orthorhombic La3 O7 Rh1 in No. 63
functional: DFT-HSE06
calculated direct band gap: 1.24 eV

trigonal As3 Ga5 Te3 in No. 157
functional: DFT-r2SCAN
calculated direct band gap: 0.80 eV

Ge5Se4S in C2/m
functional: DFT-HSE06
calculated direct band gap: 0.15 eV

orthorhombic Ba1 Bi2 Te4 in No. 62
functional: DFT-HSE06
calculated direct band gap: 1.42 eV
calculated electronic band gap E<sub>g</sub> with SOC included: 0.43 eV

tetragonal Ga3 Se8 Si1 Tl3 in No. 112
functional: DFT-HSE06
calculated direct band gap: 2.29 eV

Ba2SiSe4 in Pnma
functional: DFT-HSE06
calculated direct band gap: 3.03 eV
calculated electronic band gap E<sub>g</sub> with SOC included: 2.99 eV

monoclinic La1 N3 Ti1 Yb1 in No. 15
functional: DFT-HSE06
calculated direct band gap: 1.31 eV

tetragonal Al1 Ba1 Li1 Mg1 N4 Si1 in No. 82
functional: DFT-r2SCAN
calculated direct band gap: 2.97 eV

Y2O3 in R-3c
functional: DFT-HSE06
calculated direct band gap: 6.22 eV
calculated density: 5.18 g/cc
energy above the convex hull of competing phases: 54 meV atom⁻¹
experiment: Y2O3 (Ia-3): band gap = 5.6 eV (approximate); Y2O3 (cubic, Ia-3): density = 5 g/cm³ (theoretical density, X-ray and pycnometer)

monoclinic Cs2 Mg1 S3 in No. 9
functional: DFT-HSE06
calculated direct band gap: 3.41 eV

monoclinic Au2 Ba4 Hf1 O8 Sc2 in No. 12
functional: DFT-r2SCAN
calculated direct band gap: 1.27 eV

rhombohedral Ga1 Nb4 S8 in No. 160
functional: DFT-HSE06
calculated direct band gap: 0.77 eV

trigonal C1 N2 Nd2 O2 in No. 164
functional: DFT-HSE06
remark: 4f levels left out
calculated direct band gap: 4.98 eV

trigonal Cl2 Ga4 Mg2 O2 S5 in No. 164
functional: DFT-HSE06
calculated direct band gap: 1.86 eV

monoclinic Cd1 Li2 S4 Sn1 in No. 12
functional: DFT-HSE06
calculated direct band gap: 2.72 eV
calculated electronic band gap E<sub>g</sub> with SOC included: 2.72 eV
experiment: Cd1 Li2 S4 Sn1 (orthorhombic, Pmn21): band gap = 3.26 eV

rhombohedral Ga1 P1 S1 Zn1 in No. 160
functional: DFT-HSE06
calculated direct band gap: 2.90 eV
calculated electronic band gap E<sub>g</sub> with SOC included: 2.75 eV